Simulation summary

1. Mo deposition on a Mo(111) substrate by thermal ALD with sequential exposures to Mo(η6-ethylbenzene)2 and H2O, doses: 10 Pa for 2 s then 100 Pa for 10 s, with 5 s purges, PhEt: ethylbenzene: a mean-field microkinetic model on rev-vdW-DF2 (worse than guessing on published processes) (remark: this model missed its lab check; the precursor already loosens a ligand as it lands; the model has no sink for the precursor's carbon, so any that stays limits growth; saturation is unsure, as dense layers rebuild the surface; self-limited growth, with solid MoO2 favoured; growth that counts as self-limited may still rise with the dose) net growth per cycle (GPC) of Mo at 300 °C 25 atoms/nm²